First-principles data

- CaF₂ (111) [Fm3̄m] on an AlP (111)B [F4̄3m] substrate, coincidence cell 3: r2SCAN+rVV10 with HSE06 band edges barrier height for holes going from the film to the substrate -4.52 eV, barrier height for electrons going from the substrate to the film 2.71 eV
- Cd (0001)/GeO₂ (0001) (quartz structure) interface: r2SCAN+rVV10 with HSE06 band edges n-SBH 0.184 eV
- ScAlN₂ (110) [Pmc2₁] [wurtzite (10-10)] on AlAsO₄ (011̄2) [P3₁21]: r2SCAN+rVV10 d_min (film–substrate) 1.75 Å, interface dipole Δ -0.520 eV
- yttrium tantalum nitride (YTaN₂) in Pnma, no. 62, (110) slab: r2SCAN meta-GGA γ_surf 1.81 J/m^2
- FeB2 in Pnma: r2SCAN meta-GGA MCIA on InP(001) (mismatch ≤ 2%) 227 Å², misfit strain for the best simple lattice match to InP(001) 12.5 %
- MoS₂ (0001) [P6₃/mmc] on a ZnCN₂ (110) [I4̄2d] substrate: r2SCAN+rVV10 with HSE06 band edges barrier height for holes going from the film to the substrate 1.69 eV, barrier height for electrons going from the substrate to the film -1.78 eV
- Pmmn Ag3Sn(100) on R-3m Al4C3(0001): r2SCAN+rVV10 d_min (film–substrate) 2.44 Å, interface dipole Δ 0.839 eV
- RbHgF₃ (100) [Pm3̄m] on SrZnO₂ (101) [Pnma]: r2SCAN+rVV10 interfacial work of separation 1.47 J/m^2, d_min (film–substrate) 2.00 Å, interface dipole Δ 0.539 eV
- FeCo (110) [Pm3̄m] on BaZnOS (011) [Cmcm]: r2SCAN+rVV10 d_min (film–substrate) 2.28 Å, interface dipole Δ 1.57 eV
- ZrSi₂ (001) [Cmcm] contact on GeO₂ (101̄0) [P3₁21]: r2SCAN+rVV10 with HSE06 band edges (remark: this method failed a lab check: a barrier's change between two metals on one substrate) n-SBH 0.433 eV, p-SBH 5.00 eV
- In2Se3-down/SnSe₂ vdW heterojunction: r2SCAN+rVV10 with HSE06 band edges (remark: unreliable, as it has next to no gap) barrier height for electrons going from the bottom layer to the top layer 1.01 eV
- yttrium nickel silicide (Y₂Ni₃Si₅) in Ibam, no. 72: r2SCAN meta-GGA bulk elastic modulus 143 GPa
- TaB (010) [Cmcm] contact on NbRuSb (110) [F4̄3m]: r2SCAN+rVV10 with HSE06 band edges (remark: this method failed a lab check: a barrier's change between two metals on one substrate) n-SBH 0.432 eV, p-SBH 0.561 eV
- interface of GaAs with In₀.₂₅Ga₀.₇₅As₀.₆₂₅P₀.₃₇₅ on GaAs(001): HSE06 + spin-orbit coupling barrier height for electrons going from the first layer to the second layer -0.0282 eV, barrier height for holes going from the first layer to the second layer 0.104 eV, calculated Eg(first layer) 1.30 eV, calculated Eg(second layer) 1.38 eV
- Al0.375Ga0.625As0.6875P0.3125/GaP on In0.1875Al0.8125P(001): HSE06 + spin-orbit coupling barrier height for electrons going from the first layer to the second layer -0.0952 eV, barrier height for holes going from the first layer to the second layer 0.105 eV, calculated Eg(first layer) 1.90 eV, calculated Eg(second layer) 1.91 eV
- interface of InₓGa₁₋ₓAs (x = 0.875) with In₀.₅Al₀.₅As₀.₆₈₇₅Sb₀.₃₁₂₅ on In₀.₆₂₅Al₀.₃₇₅As(001): HSE06 + spin-orbit coupling barrier height for electrons going from the first layer to the second layer 0.771 eV, barrier height for holes going from the first layer to the second layer -0.0897 eV, calculated Eg(first layer) 0.362 eV, calculated Eg(second layer) 1.04 eV